alpha-Al2O3 [R-3c], Hg_Al, charge +2, spin 1/2, about C1 symmetry, nucleus: Al with 6 O at 1.84 to 1.99 Å, 1.87 Å from the atom with the most spin
functional: PBEsol on HSE06 geometries
²⁷Al nuclear quadrupole coupling constant (NQCC): -1.74 MHz
net spin within the atom's Voronoi cell: 0.000 electrons

HfZrO4 [Pc], (Y_Hf + Al_Zr) complex, polar orthorhombic phase, Hf and Zr in alternate (001) planes, charge -1, spin 1/2, about C1 symmetry, nucleus: Al with 6 O at 1.92 to 2.01 Å, part of the defect, 1.92 Å from the atom with the most spin
functional: PBEsol on HSE06 geometries
remark: this charge is never the stable one
²⁷Al nuclear quadrupole coupling constant (NQCC): 3.54 MHz
net spin within the atom's Voronoi cell: -0.006 electrons

w-AlN, (O_N + Mg_Al) complex, charge +1, spin 1/2, about Cs symmetry, nucleus: Al with 4 N at 1.89 Å, 2.89 Å from the atom with the most spin
functional: PBEsol on HSE06 geometries
²⁷Al nuclear quadrupole coupling constant (NQCC): 1.29 MHz
net spin within the atom's Voronoi cell: -0.002 electrons

bixbyite In2O3 [Ia-3], (Mo_In + Al_In) complex, charge +1, spin 1, on the In site with 6 O at a mean 2.18 Å and the In site with 6 O at a mean 2.19 Å, about C1 symmetry, nucleus: Al with 6 O at 1.94 to 2.15 Å, part of the defect, 3.3 Å from the atom with the most spin
functional: PBEsol on HSE06 geometries
remark: not a gapped ground state in this method
²⁷Al nuclear quadrupole coupling constant (NQCC): 4.83 MHz
net spin within the atom's Voronoi cell: 0.009 electrons

C [Fd-3m], Al on C's site next to interstitial C, charge 0, spin 1/2, about C1 symmetry, nucleus: Al with 5 C at 1.79 to 2.24 Å, part of the defect, 4.11 Å from the atom with the most spin
functional: r2SCAN on HSE06 geometries
²⁷Al nuclear quadrupole coupling constant (NQCC): 25.1 MHz
net spin within the atom's Voronoi cell: 0.004 electrons

HfO2 [Pca21], Al on Hf's site next to Al on Hf's site, charge -1, spin 1/2, about C1 symmetry, nucleus: Al with 6 O at 1.86 to 2.03 Å, part of the defect, 1.86 Å from the atom with the most spin
functional: r2SCAN on HSE06 geometries
remark: this charge is never the stable one; the electron may be partly the host's own
²⁷Al nuclear quadrupole coupling constant (NQCC): -6.26 MHz
net spin within the atom's Voronoi cell: -0.009 electrons